Calculated properties

Calculations on Al(CH₃CH(CH₂)CH₃)3Cl on Al/Sc-terminated Al₃Sc(111) with RPBE//rev-vdW-DF2 (remark: the same calculation in rev-vdW-DF2 missed its lab check) yield an E_f (vs. Al(s), CH₄(g), HCl(g), H₂(g)) of 8.86 eV.
Calculations on CH3C(CH)N adsorbed on Al-terminated Al3Ta(110) with optB88-vdW//rev-vdW-DF2 (remark: the same calculation in rev-vdW-DF2 missed its lab check) yield an E_form (ref. CH₄(g), NH₃(g), H₂(g)) of 2.38 eV.
With rev-vdW-DF2, we obtain for SiCl₂CH₃(ads) on TiSi₂(021) (C49 structure, Si termination, a < c < b) (remark: this method missed its lab check) a ΔE_form (ref. CH₄(g), SiH₄(g), HCl(g), H₂(g)) of -2.33 eV.
Calculations on the cyclo[CCCCHCH(O)CH] surface species on molybdenum (110) with rev-vdW-DF2 (remark: this method missed its lab check; some starts fell apart, so it may be short-lived) yield an E_form (ref. H₂O(g), CH₄(g), H₂(g)) of 5.74 eV.
Calculations on cyclo-CH₂CH₂CH₂CH₂CH adsorbed on the Al/Ir-terminated IrAl(110) surface with rev-vdW-DF2 (remark: this method missed its lab check) yield a formation energy ΔEf with respect to gaseous CH₄ and H₂ of 3.57 eV.
With optB88-vdW//rev-vdW-DF2, we obtain for SiClI2 adsorbed on Si-terminated tetragonal WSi2(112) (remark: the same calculation in rev-vdW-DF2 missed its lab check) a ΔE_form (ref. HCl(g), SiH₄(g), HI(g), H₂(g)) of -3.72 eV.
With optB88-vdW//rev-vdW-DF2, we obtain for CC(O)O adsorbed on Cu(111) (remark: the same calculation in rev-vdW-DF2 missed its lab check) an E_form (ref. CH₄(g), H₂O(g), H₂(g)) of 5.18 eV.
With RPBE//rev-vdW-DF2, we obtain for SiI₂CH₂CHCH₂ on the silicon-terminated IrSi(011) surface, Miller index referred to axes b < a < c (remark: the same calculation in rev-vdW-DF2 missed its lab check; some starts fell apart, so it may be short-lived) a ΔE_form (ref. CH₄(g), SiH₄(g), HI(g), H₂(g)) of 0.93 eV.